A two-dimensional structure of Mn2SSe2 (2L, parallel orientation, Se eclipsing Se) was studied in HSE12s, where its density of states within about 0.2 eV of the Fermi level equals 0.233 states/eV per atom, its spin polarisation near the Fermi level equals 100 % and its largest spin moment on one atom equals 4.354 μB.
A two-dimensional structure of InSb2Se (180°-twisted bilayer, Sb-on-Se stacking) was studied in HSE03, where its density of states within about 0.2 eV of the Fermi level equals 0.392 states/eV per atom.